Computed values

Formula; System; Functional; Remark; Result
β-Si3N4(0001) with 6.0 OH and 6.0 NH per nm²; ordered monolayer of the silanetriol C6H3F5O3Si (O-H* + R-Si(OH)3 → O-Si(OH)2R* + H2O, R = pentafluorophenyl); rev-vdW-DF2; "this kind of calculation missed its lab check; the silanes aren't cross-linked"; grafting density that minimizes the energy per molecule (candidates 2 and 4) 2.00 molecules/nm²
bare CoSi2(111), ending in a Si-Co-Si trilayer; ordered monolayer of the carboxylic acid C13H26O2 (R-COOH → RCOO* + ½ H2, R = dodecyl); BEEF-vdW on rev-vdW-DF2 geometries; "this kind of calculation missed its lab check; at one density or more, includes a rearrangement of the surface"; grafting density σ with minimum energy per molecule (σ = 3.28, 4.1 or 5.47) 4.10 molecules/nm²
clean Cu(110) single-crystal surface; ordered monolayer of the thiol C8H18S (R-SH → RS* + ½ H2, R = octyl); rev-vdW-DF2; "this kind of calculation missed its lab check; without the metal adatoms that real thiolates bind"; grafting density σ with minimum energy per molecule (σ = 3.72, 4.46 or 5.58) 5.58 molecules/nm²
clean Ni(111) single-crystal surface; ordered monolayer of the phosphonic acid C12H24F3O3P (R-PO(OH)2 → RPO3H* + ½ H2, R = 12,12,12-trifluorododecyl); BEEF-vdW on rev-vdW-DF2 geometries; this kind of calculation missed its lab check; grafting density σ with minimum energy per molecule (σ = 3.21, 3.85 or 4.81) 3.21 molecules/nm²
clean rutile SnO₂(110); ordered monolayer of the carboxylic acid C8H8O2 (R-COOH → RCOO* + H*, R = benzyl, H* on a surface anion); optB88-vdW on rev-vdW-DF2 geometries; "this kind of calculation missed its lab check; sensitive to the slab's thickness; at one density or more, not every molecule is bonded to the surface; at one density or more, protons moved, so the layer isn't quite the equation's product"; grafting density σ with minimum energy per molecule (σ = 2.33, 3.11 or 4.66) 2.33 molecules/nm²
clean Ag(111) single-crystal surface; ordered monolayer of the alkyne C12H5F17 (R-C≡CH → RCC* + ½ H2, R = 1H,1H,2H,2H-perfluorodecyl); r2SCAN+rVV10 on rev-vdW-DF2 geometries; this kind of calculation missed its lab check; grafting density σ with minimum energy per molecule (σ = 2.32, 2.78 or 3.47) 3.47 molecules/nm²
adsorbate-free AlN(10-10); ordered monolayer of the amine C8H19N (R-NH2 → RNH2*, R = octyl); BEEF-vdW on rev-vdW-DF2 geometries; "this kind of calculation missed its lab check; at one density or more, protons moved, so the layer isn't quite the equation's product"; grafting density σ with minimum energy per molecule (σ = 2.59, 3.24 or 4.32) 2.59 molecules/nm²
pristine (-111) facet of monoclinic-phase ZrO₂; ordered monolayer of the carboxylic acid C7H5F9O2 (R-COOH → RCOO* + H*, R = 1H,1H,2H,2H-perfluorohexyl, H* on a surface anion); BEEF-vdW on rev-vdW-DF2 geometries; this kind of calculation missed its lab check; grafting density that minimizes the energy per molecule (candidates 2.25 and 3.38) 2.25 molecules/nm²
Si(111), with one OH on each top Si atom; ordered monolayer of the aminosilane C12H29NSi (O-H* + R-SiMe2(NMe2) → O-SiMe2R* + HNMe2, R = octyl); rev-vdW-DF2; "this kind of calculation missed its lab check; at one density or more, includes a rearrangement of the surface"; grafting density σ with minimum energy per molecule (σ = 2.23, 2.61 or 3.13) 2.61 molecules/nm²
clean Re(0001) single-crystal surface; ordered monolayer of the amine C10H6F17N (R-NH2 → RNH2*, R = 1H,1H,2H,2H-perfluorodecyl); r2SCAN+rVV10 on rev-vdW-DF2 geometries; this kind of calculation missed its lab check; grafting density σ with minimum energy per molecule (σ = 2.54, 3.05 or 3.81) 2.54 molecules/nm²
adsorbate-free GaN(10-10); ordered monolayer of the thiol C7H8S (R-SH → RS* + H*, R = benzyl, H* on a surface anion); optB88-vdW on rev-vdW-DF2 geometries; this kind of calculation missed its lab check; grafting density σ with minimum energy per molecule (σ = 2.43, 3.04 or 4.06) 2.43 molecules/nm²
bare tetragonal SrTiO3(001), TiO2-ended; ordered monolayer of the thiol C12H26S (R-SH → RS* + H*, R = dodecyl, H* on a surface anion); BEEF-vdW on rev-vdW-DF2 geometries; "this kind of calculation missed its lab check; at one density or more, protons moved, so the layer isn't quite the equation's product"; grafting density that minimizes the energy per molecule (candidates 3.3 and 4.95) 3.30 molecules/nm²
clean Mo(110) single-crystal surface; ordered monolayer of the sulfonic acid C6H6O3S (R-SO3H → RSO3* + ½ H2, R = phenyl); optB88-vdW on rev-vdW-DF2 geometries; this kind of calculation missed its lab check; grafting density σ with minimum energy per molecule (σ = 3.58, 4.09 or 4.77) 4.77 molecules/nm²
clean α-Al₂O₃(1-102) surface; ordered monolayer of the sulfonic acid C10H5F17O3S (R-SO3H → RSO3* + H*, R = 1H,1H,2H,2H-perfluorodecyl, H* on a surface anion); rev-vdW-DF2; this kind of calculation missed its lab check; grafting density σ with minimum energy per molecule (σ = 2.05, 2.74 or 3.08) 2.05 molecules/nm²
bare Ru(10-10); ordered monolayer of the phosphonic acid C8H19O3P (R-PO(OH)2 → RPO3H* + ½ H2, R = octyl); r2SCAN+rVV10 on rev-vdW-DF2 geometries; this kind of calculation missed its lab check; grafting density that minimizes the energy per molecule (candidates 3.49 and 4.36) 4.36 molecules/nm²
bare ZrN(100); ordered monolayer of the thiol C4H10S (R-SH → RS* + ½ H2, R = butyl); optB88-vdW on rev-vdW-DF2 geometries; this kind of calculation missed its lab check; grafting density σ with minimum energy per molecule (σ = 3.18, 3.82 or 4.77) 3.18 molecules/nm²